Calculated properties

formula, system, theory, remark, ⁶⁷Zn quadrupolar coupling constant C_Q [MHz]
a-InGaZnO4 (cooling rate 3 K/ps), "Zn atom (bonded to 4 O; 3.52 Å from the defect) at an O vacancy holding two H (charge 0; as two H on metals; the missing O was bonded to 2 In and 1 Zn; nearest metals In at 2.0 Å, In at 2.1 Å, Zn at 2.2 Å, Ga at 2.9 Å and Zn at 3.3 Å)", LAK on r2SCAN geometries, such values missed their lab check; a learned potential made the glass, -23.2